First-principles data

compound; space group; method; result
InIrO4; #109; r2SCAN; "max. atomic-sphere spin moment ms 0.60 μB; mean spin splitting ⟨ΔEs⟩ of the filled bands (topmost 1 eV) 0.073 eV; mean spin-splitting energy over the first 1 eV of the unoccupied bands 0.060 eV; largest transport spin polarization 35 %; total energy of the lowest non-AM ordering minus that of the lowest AM ordering 28 meV per magnetic atom"
In2UMoO8; #65; r²SCAN+U; max. atomic-sphere spin moment ms 1.07 μB
Cu3O3F; P-1; r2SCAN; max. atomic-sphere spin moment ms 0.54 μB
C14H16CuN2O6; #14; r²SCAN+rVV10; "max. atomic-sphere spin moment ms 0.67 μB; mean spin splitting ⟨ΔEs⟩ of the filled bands (topmost 1 eV) 0.002 eV; mean spin-splitting energy over the first 1 eV of the unoccupied bands 0.00 eV"
LaTa2Co9; #166; r2SCAN; max. atomic-sphere spin moment ms 1.70 μB
Mg14NiAlO16; #123; r²SCAN+U; max. atomic-sphere spin moment ms 0.90 μB
Li4FeNbTe2O12; #1; r²SCAN+U; max. atomic-sphere spin moment ms 3.97 μB
V3FeRh2; #65; r2SCAN; max. atomic-sphere spin moment ms 2.17 μB
Cu(AsF6)F; Imma; r2SCAN; "max. atomic-sphere spin moment ms 0.75 μB; mean spin splitting ⟨ΔEs⟩ of the filled bands (topmost 1 eV) 0.005 eV; mean spin-splitting energy over the first 1 eV of the unoccupied bands 0.019 eV; total energy of the lowest non-AM ordering minus that of the lowest AM ordering -0.1 meV per magnetic atom"
La2CoSb4; #115; r²SCAN+rVV10; max. atomic-sphere spin moment ms 1.64 μB
MnSnF4; #2; r²SCAN+U; max. atomic-sphere spin moment ms 4.25 μB
GaMoO3; #15; r²SCAN+U; max. atomic-sphere spin moment ms 1.76 μB